Computed values

compound & space group & system & theory & remark & residual resistivity of one spin channel alone (spin parallel to the starting moments) [μΩ cm] & residual resistivity of one spin channel alone (spin antiparallel to the starting moments) [μΩ cm] \\
\hline
cobalt aluminide & Pm-3m, #221 & randomly distributed substitutional Al on Co sites, 6.1 per 100 lattice sites, or 12% of the Co sites, begun with parallel moments, atoms at rest, averaged over directions & LDA + Kubo-Greenwood on PBEsol geometries & - & 140 & 150 \\
Cu & Fm-3m & randomly placed Mo atoms on Cu sites, 2.9 per 100 lattice sites, begun with parallel moments, atoms at rest, averaged over directions & PBEsol + Kubo-Greenwood & over 15% unsure, as the sampled cells differ; relaxed without spin & 82 & 82 \\
ruthenium & P63/mmc, #194 & randomly distributed substitutional Mn on Ru sites, 3.1 per 100 lattice sites, begun with parallel moments, atoms at rest, averaged over directions & r²SCAN + Kubo-Greenwood on PBEsol geometries & functionals differ widely on it; some moments ended antiparallel, which may not be the lowest order; this functional tends to overestimate metals' moments & 11 & 20 \\
pentatitanium trisilicide & P63/mcm, #193 & randomly distributed Ti vacancies, 6.2 per 100 lattice sites, or 10% of the Ti sites, begun with parallel moments, atoms at rest, averaged over directions & LDA + Kubo-Greenwood on PBEsol geometries & the host has few or slow carriers, so it may be off severalfold; relaxed without spin & 490 & 490 \\